## hexagonal YSi₂, Ag at the Y position (Ag_Y), on 1 of 8 sublattice sites
rMS-RPBEl results
substitutional energy: 3.4 eV